Calculations on TiRh<sub>4</sub>Zn<sub>3</sub> in I4/mmm with r²SCAN yield an average Bader charge of Ti of 1.56 e, an average Bader charge of Rh of -0.69 e and an average Bader charge of Zn of 0.40 e.
Calculations on TlReOCl<sub>4</sub> in C2/m with r²SCAN+rVV10 yield a largest spin magnetic moment in an atom-centered sphere of 0.69 Bohr magnetons.
Calculations on LiV3O8 in P21/m with r²SCAN yield a calculated smallest valence-to-conduction band separation at the same k-point of 2.24 eV.
Calculations on Y<sub>5</sub>Co<sub>2</sub>Ag in I4/mcm with r²SCAN yield a d ln μ/d ln V of the magnetic moment μ of 3.58 and a B of 54.3 GPa.
Calculations on Ba<sub>2</sub>Ga<sub>3</sub>Bi<sub>2</sub> in C2/m with r²SCAN+rVV10 yield a K<sub>0</sub> of 34 GPa.
With r²SCAN, we obtain for Sr3Mg2Ga9 in Immm a volume-normalized absorption cross section of a small nanosphere in water (400–700 nm) of 10 μm²/μm³ and a volume-normalized absorption cross section of a small nanosphere in water (700–1350 nm) of 5.6 μm²/μm³.
Calculations on Li<sub>2</sub>WSiN<sub>4</sub> in I-4 with r²SCAN yield an electric field gradient (EFG) V<sub>zz</sub> at tungsten nuclei of -11.7 ×10²¹ V/m², a η<sub>Q</sub>(W) of 0.00, an electric field gradient (EFG) V<sub>zz</sub> at silicon nuclei of -0.43 ×10²¹ V/m², a η<sub>Q</sub>(Si) of 0.00, an electric field gradient (EFG) V<sub>zz</sub> at nitrogen nuclei of 1.34 ×10²¹ V/m² and a η<sub>Q</sub>(N) of 0.41.
With r²SCAN+U+rVV10, we obtain for NH<sub>4</sub>MnPO<sub>4</sub>·H<sub>2</sub>O in Pnma an electric field gradient (EFG) V<sub>zz</sub> at nitrogen nuclei of 1.05 ×10²¹ V/m², a η<sub>Q</sub>(N) of 0.80, a modulus of the nitrogen nuclear quadrupole coupling e²Qq/h of 0.520 MHz, a highest nuclear quadrupole resonance frequency of nitrogen of 0.494 MHz, an electric field gradient (EFG) V<sub>zz</sub> at manganese nuclei of 0.92 ×10²¹ V/m² and a η<sub>Q</sub>(Mn) of 0.92.
With r²SCAN with spin–orbit coupling, we obtain for BaLuAgSe<sub>3</sub> in Cmcm a split-off energy Δ<sub>so</sub> of 0.33 eV, a valence-band spin splitting Δ<sub>v</sub> of 0.00 meV, a linear spin-splitting coefficient for holes of 0.00 eV Å, a conduction-band spin splitting of 0.00 meV and a spin-splitting parameter α of the conduction band of 0.00 eV Å.
Calculations on C<sub>14</sub>H<sub>10</sub>F<sub>3</sub>NO in P-1 with r²SCAN+rVV10 yield a 2p orbital population per C atom (occupied states) of 2.7, an occupied C 2p band centre relative to the VBM of -4.85 eV, a 1s orbital population per H atom (occupied states) of 0.7, an occupied H 1s band centre relative to the VBM of -5.83 eV, a 2p orbital population per O atom (occupied states) of 4.7 and an occupied O 2p band centre relative to the VBM of -3.12 eV.
Calculations on CoSbSe in P2<sub>1</sub>3 with r²SCAN yield an E(VB) − E(VB−1) of 0.24 eV.
With r²SCAN with spin–orbit coupling, we obtain for Hf<sub>5</sub>Co<sub>4</sub>Ru in P4/mmm a Ru orbital magnetic moment (spin quantization axis along c) of -0.002 Bohr magnetons and an orbital moment of Ru for a-axis magnetisation of 0.006 Bohr magnetons.
With r²SCAN, we obtain for HoRhSn in P-62m a colour parameter L* of 74, an a* of -3, a CIE b* of 0.00 and a C*<sub>ab</sub> of 3.
With r²SCAN+U shifted to the HSE06 gap, we obtain for DyFeGe<sub>2</sub>O<sub>7</sub> in C2/m a principal index of refraction at λ = 589 nm with vibration direction 56° from c of 1.90, an index of refraction along b at a wavelength of 589 nm of 1.92 and a principal refractive index at 589 nm (28° from a) of 1.95.
Calculations on Mg<sub>2</sub>SeS in P3m1 with r²SCAN yield an electron mass m* in the basal (ab) plane of 0.27 m_0 and an electron m* (∥ c) of 0.25 m_0.
Calculations on Y2Rh3Pt in R-3m with r²SCAN yield a ρλ product along the least favorable axis of 15.5 ×10⁻¹⁶ Ω m².